Simulation summary

formula; symmetry; case; method; result
trigonal Ti3VGa2N2; P3m1, trigonal; (10-10) face; r2SCAN; surface energy γ 1.71 J m-2
trigonal diniobium carbide (Nb2C); P-3m1, trigonal; dilute Ca solute; PBEsol; "enthalpy of solution of Ca substituting for Nb 2.84 eV; enthalpy of solution of Ca substituting for Nb at the solubility limit 2.84 eV; relaxation volume of Ca on the Nb site 5.5 Å^3"
Fe2Co13; P-1; -; r2SCAN; "largest atomic magnetic moment 2.91 μB; net magnetization 2.08 T; spin polarization ratio at the Fermi energy (absolute value) 61 %; magnetic energy difference ΔE = E_other − E_FM (lowest-energy other order) 111 meV per magnetic atom"
hexagonal DyCuIn; P-62m, hexagonal; -; r2SCAN; "crystallographic density D_x 9.12 g/cc; decomposition energy ΔE_d (compound minus competing phases) -35 meV per atom; N(E_F) 0.36 per eV per atom"